* LiBe2AlTe4 in I-42m: r2SCAN+rVV10 formation energy from the elements -0.6 eV atom⁻¹
* cubic CsRbKP (cesium rubidium potassium phosphide) in F-43m: diffusion Monte Carlo on cohesion (with LDA's fixed nodes) DMC cohesive energy 1.75 eV atom⁻¹
* tetragonal CeIr$_{2}$Ge$_{2}$ (cerium iridium germanide) in P4/nmm: r2SCAN meta-GGA (remark: the magnetic order is undecided) net magnetization 0.2 μB/atom
* tetragonal PuNbC$_{2}$ (plutonium niobium carbide) in I4$_{1}$/amd: r2SCAN meta-GGA crystal density 11.27 g/cc, energy relative to the most stable decomposition products 89 meV/atom, atomisation energy per atom 6.60 eV atom⁻¹, electronic density of states at the Fermi level N(E$_{F}$) 0.57 per eV per atom
* orthorhombic RbPdSb (rubidium palladium antimonide) in Cmcm: r2SCAN+rVV10 crystal density 4.96 g/cc, energy relative to the most stable decomposition products 190 meV/atom, atomisation energy per atom 3.03 eV atom⁻¹
* monoclinic CrVO$_{3}$ (chromium vanadium oxide) in P2/c, double counting: fixed, kelvin: 600: PBEsol+DMFT at 600 K with a fixed double counting, paramagnetic maximum persistent local magnetic moment along one axis in the paramagnetic state (DMFT) 2.9 μB, largest DMFT instantaneous on-site magnetic moment (z component) 3.06 μB
* tetragonal LiUHf$_{2}$N$_{4}$ (lithium uranium hafnium nitride) in I4/mmm: r2SCAN meta-GGA net magnetization 0.0 μB/atom
* MnMo2N3 in P63/mmc: r2SCAN meta-GGA cell volume per atom 10 A^3/atom
* cubic Co$_{7}$O$_{8}$ (cobalt oxide) in Fm-3m: r2SCAN+U formation energy from the elements -1.2 eV atom⁻¹
* Ti3In in Pm-3m: DFT (PBE) cell volume per atom 18 A^3/atom
* tetragonal CaAu$_{2}$ZnSi (calcium gold zinc silicide) in P4/nmm: r2SCAN meta-GGA cell volume per atom 19 A^3/atom
* triclinic Mn$_{3}$FeSe$_{5}$ (manganese iron selenide) in P1: HSE06 hybrid DFT cell volume per atom 26 A^3/atom
* monoclinic Cs1 Na1 O3 Si1 in C2/m: r2SCAN meta-GGA crystal density 3.56 g/cc, atomisation energy per atom 4.93 eV atom⁻¹
* rhombohedral ordered Li$_{2}$Sr$_{0.5}$Ca$_{0.5}$Si in R-3m: r2SCAN+rVV10 cell volume per atom 19 A^3/atom
* orthorhombic mercury(II) telluride (HgTe) in Pnma: r2SCAN meta-GGA formation energy from the elements -0.1 eV atom⁻¹ [expt.: HgTe (F-43m): formation enthalpy = -33.9 kJ/mol (298 K)]
* tetragonal Lu-Ni-In-Bi compound Lu$_{2}$Ni$_{4}$InBi in P4/mmm: r2SCAN meta-GGA net magnetization 0.0 μB/atom
* tetragonal SrNiRuB$_{2}$ (strontium nickel ruthenium boride) in P4/nmm: r2SCAN meta-GGA cell volume per atom 16 A^3/atom
* cubic ordered Ba$_{0.25}$Sr$_{0.75}$O in Pm-3m: derived from G0W0 with the Bethe-Salpeter equation (from r2SCAN) computed absolute deviation of the optical gap from 3.1 eV 1.08 eV
* orthorhombic NaAlS$_{2}$ (sodium aluminum sulfide) in Pna2$_{1}$: HSE06 hybrid DFT computed smallest valence-to-conduction band separation at the same k-point 4.93 eV, crystal density 2.05 g/cc, energy relative to the most stable decomposition products 6 meV/atom
* monoclinic F3 Si1 in C2/m: rev-vdW-DF2 crystal density 2.12 g/cc, energy relative to the most stable decomposition products 66 meV/atom
* CuCoCr4S8 in F-43m: r2SCAN meta-GGA maximum atomic magnetic moment μ$_{max}$ 2.68 μB, μ_0M_s 0.40 T, modulus of the electron spin polarization P(E$_{F}$) 76 %, magnetic energy difference ΔE = E$_{other}$ − E$_{FM}$ (lowest-energy other order) -39 meV per magnetic atom
* Ge2H6ICl in Cm: rev-vdW-DF2 net magnetization 0.0 μB/atom
* rhombohedral Ba$_{3}$PbS (barium lead sulfide) in R-3c: DFT (PBE) net magnetization 0.0 μB/atom
* CsAu3Se2 in P-3m1: HSEsol computed smallest valence-to-conduction band separation at the same k-point 2.79 eV, crystal density 7.95 g/cc, energy relative to the most stable decomposition products -38 meV/atom